Simulation summary

Calculations on an O atom (bonded to 3 In and 1 Zn; to 3 In without the defect; 3.15 Å from the defect) at interstitial H (charge -1; as a hydroxyl; nearest metals Zn at 2.6 Å, In at 2.7 Å, In at 2.8 Å, In at 3.0 Å and Ga at 3.2 Å) in amorphous 2:2:1 indium-gallium-zinc oxide with HSE06 on r2SCAN geometries (remark: such values missed their lab check; a learned potential made the glass; metals trap two of the electrons, and in HSE06 such forms are almost never as stable as charge +1; includes a lasting rearrangement of the glass) yield a quadrupole coupling C_Q of ¹⁷O of -3.01 MHz.

With DFT (r2SCAN), we obtain for an O atom (bonded to 1 In, 1 Ga and 1 Zn; 3.78 Å from the defect) at interstitial H (charge +1; as a hydroxyl; nearest metals Ga at 2.4 Å, Zn at 2.5 Å, In at 2.7 Å, Ga at 2.8 Å and In at 3.1 Å) in amorphous InGaZnO4 (remark: such values missed their lab check; a learned potential made the glass) a quadrupole coupling C_Q of ¹⁷O of -5.60 MHz and a field-gradient asymmetry η of 0.86.

Calculations on an O atom (bonded to 2 In and 1 Ga; to 3 In and 1 Ga without the defect; 2.74 Å from the defect) at an O vacancy holding two H (charge +2; as one H on metal and a hydroxyl; the missing O was bonded to 2 In and 2 Ga; nearest metals Ga at 2.0 Å, In at 2.2 Å, Ga at 2.2 Å, In at 2.7 Å and Ga at 3.4 Å) in amorphous In-Ga mixed oxide with a molar In-to-Ga ratio of 3:1 with DFT (r2SCAN) (remark: such values missed their lab check; a learned potential made the glass) yield a quadrupole coupling C_Q of ¹⁷O of -4.69 MHz and a field-gradient asymmetry η of 0.79.

With LAK on r2SCAN geometries, we obtain for an O atom (bonded to 3 Ga at 1.81 to 1.93 Å) (the lower in coupling of 2 such) in amorphous In-Ga mixed oxide with a molar In-to-Ga ratio of 1:5 (melt-quench model no. 2, without defects) (remark: such values missed their lab check; a learned potential made the glass) a quadrupole coupling C_Q of ¹⁷O of 3.64 MHz.